First-principles data

| formula | space group | theory | elastic stiffness constant C11 [GPa] | elastic stiffness constant C12 [GPa] | elastic stiffness constant C13 [GPa] | elastic stiffness constant C33 [GPa] | elastic stiffness constant C44 [GPa] |
|---|---|---|---|---|---|---|---|
| Hf4InSnN2 | P-6m2 | DFT-r2SCAN | 269 | 81.0 | 117 | 260 | 100 |